Computed values

compound  symmetry  case  theory  remark  result
FeZnTe2  P-4m2  +3.6% uniaxial strain along [110]  r²SCAN+rVV10  doubtful: the cells may be in different spin or electronic states, so their differences needn't come from the stated change  maximum site-projected spin moment 3.135 Bohr magnetons
Ca3O4Zn  Pmm2, no. 25  -  PBE0@PBE  -  calculated direct gap Eg,dir 4.468 eV